Calculated properties

Q: What does the study of adsorption in HSE06 (starting from r2SCAN's structures) give for wolframite-type scandium orthotantalate(010) (space group P2/c) (slab: large)?
A: The adsorption energy of OH by HSE06 is 2.09 eV.

Task: estimate the the study of adsorption in HSE06 (starting from r2SCAN's structures) result for the (010) surface of ZnTiMoO6 (space group Pbcn) (slab: large).
Answer: adsorption energy of OH by HSE06 2.50 eV

Q: What does the study of adsorption in HSE06 (starting from r2SCAN's structures) give for MnGa₂AlO₆(100) (space group P1̄) (slab: large)?
A: The adsorption energy of OH by HSE06 is 1.38 eV.

Task: estimate the the study of adsorption in HSE06 (starting from r2SCAN's structures) result for disilver trioxide(110) (space group Fdd2).
Answer: adsorption energy of OH by HSE06 0.14 eV

Q: What does the study of adsorption in HSE06 (starting from r2SCAN's structures) give for Cu₃Mg₅CoO₉(401̄) (space group P1̄)?
A: The adsorption energy of OH by HSE06 is 1.21 eV.

Task: estimate the the study of adsorption in HSE06 (starting from r2SCAN's structures) result for the (01-12) surface of AlCrO3 (space group R-3) (slab: large).
Answer: adsorption energy of OH by HSE06 1.21 eV

Q: What does the study of adsorption in HSE06 (starting from r2SCAN's structures) give for CaCu₂O₄(211) (space group I4₁/a) (slab: large)?
A: The adsorption energy of OH by HSE06 is -0.62 eV.

Q: What does the study of adsorption in HSE06 (starting from r2SCAN's structures) give for Mn₂TiO₅(012̄) (space group P1̄)?
A: The adsorption energy of OH by HSE06 is 0.04 eV.

Task: estimate the the study of adsorption in HSE06 (starting from r2SCAN's structures) result for the (110) surface of NaInSi2O6 (space group C2/c) (slab: large).
Answer: adsorption energy of OH by HSE06 2.01 eV

Q: What does the study of adsorption in HSE06 (starting from r2SCAN's structures) give for sillenite Bi₁₂TiO₂₀(110) (slab: large)?
A: The adsorption energy of OH by HSE06 is 1.65 eV.

Q: What does the study of adsorption in HSE06 (starting from r2SCAN's structures) give for MnTiO₄(100) (space group Cmmm) (slab: large)?
A: The adsorption energy of OH by HSE06 is 1.90 eV.

Task: estimate the the study of adsorption in HSE06 (starting from r2SCAN's structures) result for the (101) facet of anatase (titania) (slab: large).
Answer: adsorption energy of OH by HSE06 2.64 eV

Task: estimate the the study of adsorption in HSE06 (starting from r2SCAN's structures) result for AgScV₂O₇(010) (space group P2₁/c) (slab: large).
Answer: adsorption energy of OH by HSE06 1.57 eV

Task: estimate the the study of adsorption in HSE06 (starting from r2SCAN's structures) result for beryllium aluminum oxide(100) (space group Pnma) (slab: large).
Answer: adsorption energy of OH by HSE06 0.82 eV

Task: estimate the the study of adsorption in HSE06 (starting from r2SCAN's structures) result for HgHfO₃(100) (space group P2₁/m).
Answer: adsorption energy of OH by HSE06 2.34 eV

Q: What does the study of adsorption in HSE06 (starting from r2SCAN's structures) give for the (001) surface of MnGa3O6 (space group P-1) (slab: large)?
A: The adsorption energy of OH by HSE06 is 1.47 eV.